Computed values

We ran HSE06 on Mg3Sc4Ru (P4/mmm) and found that its frequency of the lowest Γ-point optical mode (negative values denote imaginary frequencies) is 71.13 cm-1.

We ran GFN1-xTB (tight binding) on wurtzite SiC ([11-20], [1-100] shear strain component = +2.4%) and found that its frequency of the lowest Γ-point optical mode (negative values denote imaginary frequencies) is 232.4 cm-1.

We ran PBEsol on Mg2BeHgZn2Te6 (C2) and found that its frequency of the lowest Γ-point optical mode (negative values denote imaginary frequencies) is 33.11 cm-1.

We ran rVV10 on In3Ga3SSe5 (Cm) (ε_biax = +1% in the (001) plane) and found that its frequency of the lowest Γ-point optical mode (negative values denote imaginary frequencies) is 42.10 cm-1.

We ran r²SCAN+D4 on BaAl2Se4 (Ama2) and found that its frequency of the lowest Γ-point optical mode (negative values denote imaginary frequencies) is -40.87 cm-1, its direction-averaged optical dielectric constant is 4.806 and its long-wavelength refractive index n_∞ averaged over polarisation directions is 2.192.

We ran HSE06 on CoPt2Al4 (R-3m) and found that its frequency of the lowest Γ-point optical mode (negative values denote imaginary frequencies) is 89.05 cm-1.

We ran PBEsol on SnNb2GaSb2 (P-4m2) and found that its frequency of the lowest Γ-point optical mode (negative values denote imaginary frequencies) is 94.20 cm-1.

When ordered GeSSe0.5Te0.5 (P3m1) is calculated with rVV10, the frequency of the lowest Γ-point optical mode (negative values denote imaginary frequencies) is 18.71 cm-1.